Computed values

crystal, space group, system, functional, remark, bulk modulus [GPa]
Al₈N₃As₄Sb, P3m1, -, MACE-MPA-0 (machine-learned potential), doubtful: it relaxed to a cell whose proportions differ from the given one's by over 8%, 85
Pb₃SnHg₂Te₆, Cmmm, -, MACE-MPA-0 (machine-learned potential), -, 36
Eu₂PtCuAl₄, Amm2, -, SevenNet-l3i5 (machine-learned potential), -, 57
RhCo₃P, Pm-3m, -, PET-OMat-S (machine-learned potential), -, 137
Tl2S, P-3m1, -, DFT-PBEsol, doubtful: it relaxed to a cell whose proportions differ from the given one's by over 8%, 20
PbSi₅Ge₆, P3m1, -, PET-OMat-S (machine-learned potential), -, 62
C₅P₄, R3c, -, PET-MAD-S 1.6+D3(BJ) (machine-learned potential), -, 4
Ca2Ti2SnO8, C2/m, -, rigid-ion Morse (force field), -, 125
TiCr₂AlC₂, P6₃/mmc, -, DFT-PBEsol, -, 182
V3W2Al, P4/mmm, -, PET-OMat-S (machine-learned potential), -, 191
Ag₂CdSnSTe₃, Cc, -, DFT-PBEsol, -, 45
Zr₅Au₃, P4/mmm, -, MACE-MPA-0 (machine-learned potential), -, 123
RhIn₂, I4/mcm, -, DFT-HSE06, -, 28
In₄B₃P₇, Imm2, -, PET-MAD-S 1.6 (machine-learned potential), -, 94
Te₄As₃PSe₂, Cm, -, MACE-MPA-0+D3(BJ) (machine-learned potential), -, 33
Cr₈Pt, I4/mmm, at the lattice parameters of V₈Pt, DFT-r2SCAN, -, 148
ordered Sn₀.₂Ge₀.₇Si₀.₁, Cm, -, PET-OMAD-S (machine-learned potential), -, 59
ZrCuSi, P6₃/mmc, -, DFT-PBEsol, -, 150
CaCu₄Sb₂, P4₂/mnm, -, PET-MAD-S 1.6 (machine-learned potential), -, 79
CrFe₂Ni₅, I4/mmm, -, DFT-PBEsol, doubtful, 212
Ni₅Al₇, Amm2, -, EAM (force field), doubtful: it relaxed to a cell whose proportions differ from the given one's by over 8%, 78
Ac₂SeTeCl₂, P-3m1, -, DFT-PBEsol, -, 55
FeNi₈Ag₂, C2/m, -, EAM (force field), -, 118
Cs2NiIClBr2, Pm, -, DFT-r2SCAN, -, 10
NbNiSi, P4/nmm, -, SevenNet-0 (machine-learned potential), -, 197
AgMg₅, I4/mcm, at the lattice parameters of AgCd₅, DFT-PBEsol, -, 51
Cd₂PtO₄, Cmmm, -, DFT-PBEsol, -, 114
CsNa₂BiSe₄, I-42m, -, DFT-r2SCAN, -, 18
B₄PAsSb₂, Amm2, 1 GPa, MACE-MPA-0 (machine-learned potential), -, 141
Zr2SOH2Br2, Pm, -, MACE-MPA-0+D3(BJ) (machine-learned potential), -, 58
GeSe2, Pa-3, -, r2SCAN+rVV10, -, 48
SrCuMg2F8, Cmmm, -, MACE-MPA-0 (machine-learned potential), -, 65